Crystal & Case & Method & Remark & Adsorption energy (negative if bound) [eV] \\
\hline
adsorbed SiF$_{3}$ on hydroxylated alpha-Al$_{2}$O$_{3}$(0001), 15.3 bridging OH/nm² & coverage 0.73 per nm², intact & ωB97M-V//r²SCAN+rVV10 & not checked against measurements & -0.91 \\